Calculated properties

An O–N defect pair (O_N–N_B) in hexagonal boron nitride (at the measured lattice, charge 0, spin 1/2, about Cs symmetry, nucleus: B with 3 N at 1.44 to 1.45 Å, 3.12 Å from the atom with the most spin, mean of 2 alike) was studied in HSE06 (remark: in a test radical the isotropic part was over 25% off the all-electron value), where its A(¹¹B) principal value (smallest in magnitude) equals -0.72 MHz, its intermediate-magnitude principal value of the ¹¹B hyperfine tensor equals -0.84 MHz, its largest-magnitude principal value of the ¹¹B hyperfine tensor equals 1.33 MHz and its core polarisation term of the ¹¹B isotropic HFCC equals 0.02 MHz.